First-principles data

1. TiNb7 (P4/mmm): DFT-PBEsol D(E) averaged from about 0.2 eV below to about 0.2 eV above E_F 1.623 states/eV per atom